Computed values

PET-MAD-S 1.6 (machine-learned potential) run on hexagonal Ti4InC2Sb (P-6m2) (remark: without LO-TO splitting) finished: highest Γ-point phonon frequency = 594 cm^-1
DFT-PBE run on 4H-Au(0001), 4.8 Å slab finished: surface energy σ = 0.65 J/m² [experiment: Au (Fm-3m): mean surface energy = 1.35 J/m² (solid-vapor interface)]
RPBE run on lautite (CuAsS), (010) surface, 7.5 Å slab finished: work function Φ = 4.89 eV
DFT-PBEsol run on monoclinic GeSi4C (Cm) finished: E_form = 0.18 eV atom⁻¹